First-principles data

CsCl-type CdSc(111) slab, terminated by a half layer of Cd over Sc by DFT-r2SCAN => tensile surface stress averaged over directions 1.1 N/m
face-centered cubic strontium(110) slab, terminated by a half layer of Sr over Sr by DFT-r2SCAN => tensile surface stress averaged over directions 0.2 N/m
hafnium(10-10) slab (space group P6/mmm), terminated by Hf over Hf by DFT-r2SCAN => tensile surface stress averaged over directions 3.1 N/m
La7Mo7O30 (space group R-3), (10-10) surface, ending in 2 O (out of 5 O) over 2 O (out of 3 O), La (out of LaO), LaO, Mo, Mo (out of MoO), O, O (out of MoO), O (out of LaO), O, O (out of 3 O), 2 O, 3 O (out of 5 O) and LaMo by r²SCAN+U => tensile surface stress averaged over directions 0.8 N/m
In4Pt4Ba3(011) slab (space group Immm), terminated by Ba over In and Pt by DFT-r2SCAN => tensile surface stress averaged over directions 1.5 N/m
AlTa2C MAX phase(10-11) slab, terminated by a half layer of C over Al by DFT-r2SCAN => tensile surface stress averaged over directions 1.6 N/m
Sb2AsS2(20-1) slab (space group C2/m), terminated by Sb over SbAsS by r²SCAN+rVV10 => tensile surface stress averaged over directions 0.0 N/m
Ba6Ga5O (space group R-3c), (10-14) surface, ending in Ba over Ba and 2 Ga by DFT-r2SCAN => tensile surface stress averaged over directions 0.8 N/m
Ta5S8(711) slab (space group C2/m), terminated by 4 S over 5 Ta by r²SCAN+rVV10 => tensile surface stress averaged over directions 0.5 N/m
Sn3Co(110) slab (space group Cmce), terminated by a half layer of Sn over a half layer of Sn and Sn by DFT-r2SCAN => tensile surface stress averaged over directions 0.3 N/m
Ti3B2(100) slab (space group P4/mbm), terminated by Ti over B by DFT-r2SCAN => tensile surface stress averaged over directions 1.7 N/m
Rh2MnZr(001) slab (space group P4/mmm), terminated by a half layer of Rh over ZrMn by DFT-r2SCAN => tensile surface stress averaged over directions 0.0 N/m
Y2RuZn (space group P4/mmm), (102) surface, ending in Y over RuZn by DFT-r2SCAN => tensile surface stress averaged over directions 1.4 N/m
Mn2Ge(11-20) slab (space group P6_3/mmc), terminated by Mn2Ge over Mn2Ge by DFT-r2SCAN => tensile surface stress averaged over directions 2.1 N/m
CdC6O4Cl2·3H2O (space group C2/c), (010) surface, ending in 2 H over half a plane of O4H4 and 2 Cl by r²SCAN+rVV10 => tensile surface stress averaged over directions -0.1 N/m
EuNbO3 (space group Imma), (011) surface, ending in half a plane of Nb over O by DFT-r2SCAN => tensile surface stress averaged over directions 1.2 N/m
VTiP(001) slab (space group Pnma), terminated by Ti over P by DFT-r2SCAN => tensile surface stress averaged over directions 1.4 N/m
InPd5P(112) slab (space group P4/mmm), terminated by 2 Pd over PdInP by DFT-r2SCAN => tensile surface stress averaged over directions 1.9 N/m
BiAlO4 (space group Cmmm), (331) surface, ending in O over BiAlO2 by DFT-r2SCAN => tensile surface stress averaged over directions 0.2 N/m
SnAu3Sb2(110) slab (space group I4/mmm), terminated by SnAu3Sb2 over SnAu3Sb2 by DFT-r2SCAN => tensile surface stress averaged over directions 1.0 N/m
CuAl2-type In2Ag(110) slab, terminated by a half layer of In over In by DFT-r2SCAN => tensile surface stress averaged over directions 0.5 N/m
LaSi5(010) slab (space group C2/m), terminated by LaSi5 over LaSi5 by DFT-r2SCAN => tensile surface stress averaged over directions 0.9 N/m
Ru2MgO6(101) slab (space group P4_2/mnm), terminated by O over RuO by DFT-r2SCAN => tensile surface stress averaged over directions -2.2 N/m
Ni7B3 (space group P63mc), (10-10) surface, ending in Ni over 2 Ni by DFT-r2SCAN => tensile surface stress averaged over directions 2.5 N/m